DFT results

compound & space group & theory & remark & energy relative to the composition-weighted average of Na$_2$LiRhH$_6$ and Ag$_2$LiRhH$_6$ in their Fm$\bar{3}$m forms [meV per atom] \\
\hline
NaAgLiRhH$_6$ & #216 & RPA@r²SCAN & doubtful: the cell and its end members may not have kept one structure & 0.793 \\